PbCdTe2 (R-3m), Bi_{Pb}, site fraction 1/7 by vdW-DF-C09 → density of states within about 0.4 eV of the Fermi energy 0.152 states/eV per atom
HfZr3 (P-6m2), V_{Hf}⁰, periodic cell with 36 atoms by LAK → density of states within about 0.4 eV of the Fermi energy 0.816 states/eV per atom
Nb3WSi8 (Immm) by r2SCAN+SOC → density of states within about 0.4 eV of the Fermi energy 0.262 states/eV per atom
TaNbC2 (P4/mmm), Hf substituting for Nb, 1 in 8 by WC → density of states within about 0.4 eV of the Fermi energy 0.343 states/eV per atom
W3VS8 (P-6m2), Bi_{W} (site 2 of 2), 11.1% Bi-doped by PBE+D3(BJ) → density of states within about 0.4 eV of the Fermi energy 0.241 states/eV per atom, spin polarization near EF -18.44 %, total spin magnetic moment of the cell 2.238 μB, maximum local spin moment 0.719 μB
HfZr2TiN4 (Pmm2), V_{N}⁰ (site 3 of 4), periodic cell with 32 atoms by r2SCAN → density of states within about 0.4 eV of the Fermi energy 0.375 states/eV per atom
Ta3NbC3Si (Immm), V_{Si}⁰, periodic cell with 32 atoms by PBE → density of states within about 0.4 eV of the Fermi energy 0.396 states/eV per atom
PtCuAl4 (I422) by PBE → density of states within about 0.4 eV of the Fermi energy 0.353 states/eV per atom
InGaAsSb (R3m), Sb_{i}⁰, periodic cell with 28 atoms by LDA → density of states within about 0.4 eV of the Fermi energy 0.154 states/eV per atom
MgCo6Ge6 (P6/mmm) by PBEsol → density of states within about 0.4 eV of the Fermi energy 0.561 states/eV per atom
TaWSe4 (P-6m2) by LDA → density of states within about 0.4 eV of the Fermi energy 0.376 states/eV per atom
Ga3Al3N3As2P (P31m), Zn substituting for Ga (3-fold site), 1 in 9 by PBEsol+D3(BJ) → density of states within about 0.4 eV of the Fermi energy 0.136 states/eV per atom
Hf2S (P6_3/mmc) by rSCAN (remark: doubtful) → density of states within about 0.4 eV of the Fermi energy 0.385 states/eV per atom
SrPtAs (P6_3/mmc), (11-20) surface plane, 8.4 Å thick film by LDA → density of states within about 0.4 eV of the Fermi energy 0.684 states/eV per atom
NbMoS4 (P-3m1), As substituting for S (site 2 of 4), 12.5% As by PBE+D3(BJ) → density of states within about 0.4 eV of the Fermi energy 0.356 states/eV per atom
LuNbSe4 (P-6m2), biaxially strained by -1% in the (0001) plane by PBE (remark: doubtful) → density of states within about 0.4 eV of the Fermi energy 0.767 states/eV per atom
HfZrN2 (P4/nmm), Sn substituting for Hf (site 1 of 2), 25% Sn by rSCAN → density of states within about 0.4 eV of the Fermi energy 0.265 states/eV per atom
FeNiN (P4/mmm), Fe_{Ni}⁰, periodic cell with 24 atoms by r2SCAN → density of states within about 0.4 eV of the Fermi energy 0.663 states/eV per atom, spin polarization near EF -30.21 %, total spin magnetic moment of the cell 26.06 μB, maximum local spin moment 2.790 μB
Sn2Ge2CSi7 (Cm) by PBE → density of states within about 0.4 eV of the Fermi energy 0.146 states/eV per atom
Nb2WCo9 (R3m) by RPBE → density of states within about 0.4 eV of the Fermi energy 0.936 states/eV per atom
TiTaSi4 (C2), Mo substituting for Ti, 1 in 5 by LDA → density of states within about 0.4 eV of the Fermi energy 0.421 states/eV per atom
sudovikovite (PtSe2), P_{Se}, 8.33% P-doped by vdW-DF-cx (remark: doubtful: the average over energy may be far from the value at the Fermi level itself, and can even change the other way) → density of states within about 0.4 eV of the Fermi energy 0.221 states/eV per atom
PdPt3 (Pm-3m) by PBEsol (remark: doubtful) → density of states within about 0.4 eV of the Fermi energy 1.506 states/eV per atom, mixing enthalpy (reference states: Pt and Pd, both in space group Fm-3m) -21.96 meV atom⁻¹
TaWCN (Pmm2), Nb_{Ta}, 12.5% Nb-doped by PBE → density of states within about 0.4 eV of the Fermi energy 0.105 states/eV per atom